DFT results

monoclinic Ga<sub>5</sub>AlAs<sub>6</sub> (Cm), (010) face, slab thickness = 6.1 Å; LDA; computed smallest direct gap: 0.597 eV
rhombohedral SnPbSSe (R3m), (11-20) face, slab thickness = 8.4 Å; HSE06@PBE; computed smallest direct gap: 1.528 eV
rhombohedral Al<sub>2</sub>TeSe (R3m), two-dimensional crystal, 3L; LDA+SOC; computed smallest direct gap: 1.206 eV
wurtzite InSb (P63mc), (11-20) surface, 9.2 Å film; GGA-PBEsol; computed smallest direct gap: 1.067 eV; vs measured: bulk InSb (sphalerite, F-43m): band gap 0.18 eV (at Γ)
tetragonal Ga<sub>2</sub>InSb<sub>3</sub> (I-4m2), (100) face, slab thickness = 4.4 Å; PBEsol+D3; computed smallest direct gap: 0.804 eV
wurtzite AlN (P63mc), (10-10) surface, 5.4 Å film; GGA-PBE; computed smallest direct gap: 2.705 eV; vs measured: bulk AlN (2H, P63mc): band gap 6.2 eV (direct)
orthorhombic YF<sub>3</sub> (Pnma); SCAN; computed smallest direct gap: 8.412 eV
WZ GaAs, (10-10) face, slab thickness = 3.5 Å; rSCAN; computed smallest direct gap: 2.244 eV; vs measured: bulk GaAs (cubic, F-43m): band gap 1.4 eV (298 K)